Simulation summary

Ru-segregated Ir(111)/wz-AlN(000-1) coincidence interface, N-terminated (solute coverage 1 atom per 0.77 nm², 4:3 coincidence cell, 30° rotation, AlN strained 1% and 1%) was studied in r2SCAN meta-GGA (remark: not checked against measurements; an idealized interface, with no sites tried inside the AlN), where its E_seg at the most favorable segregation site, relative to a substitutional site in bulk Ir (negative if bound) equals 0.05 eV. Within RPBE, tin at the coincidence-lattice interface of iridium (111) with the titanium-terminated (111) face of TiN (solute coverage 1 atom per 1.02 nm², 16:13 coincidence cell, 13.9° rotation, TiN strained 0.8% and 0.8%) (remark: not checked against measurements; an idealized interface, with no sites tried inside the TiN) is found to have an E_seg at the most favorable segregation site, relative to a substitutional site in bulk Ir (negative if bound) of -0.37 eV. W at the Σ9 (114)[1-10] symmetric tilt grain boundary in fcc Ir (substituting for Ir 0.8 Å from the boundary plane, one solute atom per 1.25 nm²) was studied in r2SCAN meta-GGA (remark: this method missed its lab check), where its segregation energy relative to a substitutional site in bulk Ir (negative = favorable segregation) equals -0.15 eV. Mo at the Ir(111)/α-Al2O3(0001) coincidence interface with Al-terminated α-Al2O3 (solute coverage 1 atom per 0.77 nm², 3:1 coincidence cell, 30° rotation, Al2O3 strained -1.1% and -1.1%) was studied in r2SCAN meta-GGA (remark: not checked against measurements; an idealized interface, with no sites tried inside the Al2O3; the cell's two interfaces act on each other across the thin layer), where its E_seg at the most favorable segregation site, relative to a substitutional site in bulk Ir (negative if bound) equals -0.37 eV. Ru at the coincidence-lattice interface between Ir(111) and Si-terminated 3C-SiC(111) (substituting on the most open Ir site, one solute atom per 0.77 nm², matched at 4:3 surface cells, rotated by 30°, SiC strained by 1.9% and 1.9%) was studied in r2SCAN meta-GGA (remark: not checked against measurements; an idealized interface, with no sites tried inside the SiC), where its segregation energy relative to a substitutional site in bulk Ir (negative = favorable segregation) equals 0.05 eV. Co at the coincidence interface of Ir(111) with O-terminated α-quartz SiO2(0001) (most stable interstitial site, one solute atom per 0.83 nm², matched at 13:4 surface cells, rotated by 13.9°, SiO2 strained by -0.4% and -0.4%) was studied in r2SCAN meta-GGA (remark: not checked against measurements; an idealized interface, with no sites tried inside the SiO2; the partner has distorted), where its segregation energy relative to a substitutional site in bulk Ir (negative = favorable segregation) equals -1.34 eV.